Computed values

Au_4 cluster on α-cristobalite SiO₂(101) functionalized with F at 4.9 per nm², lowest-energy structure found, unreacted with the surface by HSE06+D3(BJ)//r²SCAN+rVV10 (remark: the same calculation in r2SCAN+rVV10 missed its lab check) → binding energy per atom relative to isolated adatoms (positive = bound) 1.40 eV, per-atom atomization energy of the supported cluster, to free atoms and the bare surface 1.65 eV, energy required to break up into separate 2- and 2-atom clusters on the surface 1.19 eV
non-crystalline InGaZnO₄ formed by cooling at 270 kelvin per picosecond, Zn atom (bonded to 4 O; 2.48 Å from the defect) at interstitial H (charge -1; as a hydroxyl; nearest metals Zn at 2.4 Å, Zn at 2.5 Å, In at 2.7 Å, In at 2.8 Å and Ga at 3.2 Å) by LAK on r²SCAN geometries (remark: such values missed their lab check; a learned potential made the glass; metals trap two of the electrons, and in HSE06 such forms are almost never as stable as charge +1) → ⁶⁷Zn quadrupolar coupling constant C_Q -29.9 MHz